First-principles data

We ran r²SCAN-D4//ωB97X-D3(BJ) on the NiH(tmeda)Cl + SiCl(CH3)3 product channel of the gas-phase Ni(tmeda)Cl2 + SiH(CH3)3 reaction (tmeda: tetramethylethylenediamine) (remark: not checked against measurements; a ground state's spin is unsure) and found that its ΔHr(T = 298 K) is 51.1 kJ mol⁻¹.
We ran PBE0-D3(BJ)//ωB97X-D3(BJ) on the metathesis reaction Ti(CH3)Cl3 + Al(C2H5)3 → Ti(C2H5)(CH3)Cl2 + Al(C2H5)2Cl in the gas phase (remark: not checked against measurements) and found that its ΔHr(T = 298 K) is -7.9 kJ mol⁻¹.
We ran PW6B95-D3(BJ)//ωB97X-D3(BJ) on the gas-phase protolysis PtHF5 + H2 → PtH2F4 + HF (remark: the same calculation in ωB97M-V missed its lab check on transition metals' reaction enthalpies; a species has a lower, rearranged form; strong spin-orbit coupling is left out) and found that its ΔHr(T = 298 K) is -461.8 kJ mol⁻¹.
We ran r²SCAN-D4//ωB97X-D3(BJ) on the gas-phase ligand exchange SiF4 + Al(N(CH3)2)3 → SiF3N(CH3)2 + Al(N(CH3)2)2F (remark: not checked against measurements) and found that its ΔHr(T = 298 K) is -37.1 kJ mol⁻¹.
When the metathesis reaction NbH3F2 + BH3 → NbH4F + BH2F in the gas phase is calculated with r²SCAN-D4//ωB97X-D3(BJ) (remark: not checked against measurements), the ΔHr(T = 298 K) is 87.9 kJ mol⁻¹.
When the metathesis reaction WO(CH3)Cl3 + Al(CH3)3 → WO(CH3)2Cl2 + Al(CH3)2Cl in the gas phase is calculated with CCSD(T)//ωB97X-D3(BJ) (remark: not checked against measurements), the ΔHr(T = 298 K) is -63.9 kJ mol⁻¹.
When the metathesis reaction WO(C2H5)F3 + Zn(C2H5)2 → WO(C2H5)2F2 + Zn(C2H5)F in the gas phase is calculated with PW6B95-D3(BJ)//ωB97X-D3(BJ) (remark: not checked against measurements), the ΔHr(T = 298 K) is 18.2 kJ mol⁻¹.
We ran ωB97M-V//ωB97X-D3(BJ) on the gas-phase insertion VOCl3 + SiCl2 → VO(SiCl3)Cl2 (remark: this method missed its lab check on transition metals' reaction enthalpies; a species has a lower, rearranged form) and found that its ΔHr(T = 298 K) is -132.5 kJ mol⁻¹, its reaction Gibbs energy ΔrG at 100 °C and 1 bar is -70.5 kJ mol⁻¹, its reaction Gibbs energy ΔrG at 200 °C and 1 bar is -52.5 kJ mol⁻¹, its reaction Gibbs energy ΔrG at 300 °C and 1 bar is -34.5 kJ mol⁻¹ and its reaction Gibbs energy ΔrG at 400 °C and 1 bar is -16.5 kJ mol⁻¹.